Calculated properties

We ran DFT (r2SCAN) on ZrO₂ (zirconium dioxide) in Pca2₁ (polar orthorhombic structure with a > c > b, (001) plane sheared in the [100] direction, all other stresses relaxed to zero) and found that its d(Zr–O) of the most stretched bond at shear strain γ = 0% is 2.267 Å, its d(Zr–O) of the most stretched bond at shear strain γ = 1.4% is 2.288 Å, its d(Zr–O) of the most stretched bond at shear strain γ = 3.5% is 2.327 Å, its d(Zr–O) of the most stretched bond at shear strain γ = 5.2% is 2.376 Å, its d(Zr–O) of the most stretched bond at shear strain γ = 6.1% is 2.408 Å and its d(Zr–O) of the most stretched bond at shear strain γ = 6.5% is 2.431 Å.